Calculations on CHN<sub>5</sub>O<sub>3</sub> (space group No. 9) with r2SCAN+rVV10 shifted to the HSE06 gap yield a static index of refraction (electronic only) of 1.76, an ε<sub>inf</sub> of 3.10, a refractive index n (λ = 589 nm) of 1.80, a birefringence in the long-wavelength limit of 0.291, a Δn at 589 nm of 0.323 and an Abbe number of 25.
With r2SCAN+rVV10, we obtain for the Ba-Au-Bi compound BaAu<sub>2</sub>Bi<sub>2</sub> (space group No. 129) a n(Ba 5p) per atom summed over filled states of 6.0, an occupied Ba 5p band center relative to the Fermi level of -14.13 eV, a n(Au 5d) per atom summed over filled states of 9.7, an occupied Au 5d band center relative to the Fermi level of -4.71 eV, a n(Bi 6s) per atom summed over filled states of 1.9 and an occupied Bi 6s band center relative to the Fermi level of -11.17 eV.
Calculations on potassium indium plutonium chloride (KInPuCl<sub>5</sub>) (space group No. 2) with r2SCAN+rVV10 yield an atomic volume of 31.0 Å^3/atom.
With DFT (r2SCAN), we obtain for the Ta-Cu-Zn-Ga compound TaCuZnGa (space group No. 47) an imaginary part of the interband dielectric function at 3 eV of 16 and an imaginary part of the interband dielectric function at 5 eV of 12.